Q: What does r2SCAN meta-GGA give for a trigonal Hf3GaB3Bi2(0001) slab (P321, No. 150) (remark: on (0001), O next to Ga, H to Bi)?
A: The r²SCAN barrier height E_b for dissociative chemisorption of gaseous H2O is 1.03 eV, the E_a(H2O* dissociation, r2SCAN) is 1.17 eV, the transition-state energy E_TS for dissociative adsorption of H2O (r²SCAN) is 1.03 eV and the E_FS(H2O dissociation, adjacent fragments, r²SCAN) is 0.93 eV.

Task: estimate the r2SCAN meta-GGA result for the (0001) surface of Ta2GaC MAX phase (P63/mmc) (remark: on the Ta side of (0001), with the saddle 0.42 eV below the gas).
Answer: r²SCAN barrier height E_b for dissociative chemisorption of gaseous H2O 0.00 eV

Task: estimate the r2SCAN meta-GGA result for the (0001) surface of V4Pt2C3 (P-3m1) (remark: on (0001), next to Pt).
Answer: r²SCAN barrier height E_b for dissociative chemisorption of gaseous H2O 1.23 eV, E_a(H2O* dissociation, r2SCAN) 1.53 eV, transition-state energy E_TS for dissociative adsorption of H2O (r²SCAN) 1.23 eV and E_FS(H2O dissociation, adjacent fragments, r²SCAN) 0.82 eV

Task: estimate the r2SCAN meta-GGA result for a (10-11) slab of rhombohedral Tl7Pb15Bi5O (thallium lead bismuth oxide) (R3m, No. 160) (remark: on the O side of (10−11), with the saddle 0.10 eV below the gas).
Answer: r²SCAN barrier height E_b for dissociative chemisorption of gaseous H2O 0.00 eV

Task: estimate the the study of a molecule's splitting in DFT (r²SCAN, on a path from the gas that only a learned potential relaxed) result for a (1-10) slab of orthorhombic Cr3O5 (chromium oxide) (Cmcm, No. 63) (remark: on (1−10)).
Answer: r²SCAN barrier height E_b for dissociative chemisorption of gaseous H2O 0.00 eV

Q: What does r2SCAN meta-GGA give for a (151) slab of orthorhombic Pt3Si (platinum silicide) (Cmcm, No. 63) (remark: on (151), O next to Si, H to Pt)?
A: The r²SCAN barrier height E_b for dissociative chemisorption of gaseous H2O is 0.05 eV, the E_a(H2O* dissociation, r2SCAN) is 0.49 eV, the transition-state energy E_TS for dissociative adsorption of H2O (r²SCAN) is 0.05 eV and the E_FS(H2O dissociation, adjacent fragments, r²SCAN) is -0.74 eV.

Q: What does r2SCAN meta-GGA give for a triclinic Tl13Sb5O2(001) slab (P-1, No. 2) (remark: on the second side of (001), with the saddle 0.26 eV below the gas)?
A: The r²SCAN barrier height E_b for dissociative chemisorption of gaseous H2O is 0.00 eV.

Task: estimate the r2SCAN meta-GGA result for a (001) slab of tetragonal AlTiN2 (aluminum titanium nitride) (P4/mmm, No. 123) (remark: on the AlN side of (001), with the saddle 0.64 eV below the gas).
Answer: r²SCAN barrier height E_b for dissociative chemisorption of gaseous H2O 0.00 eV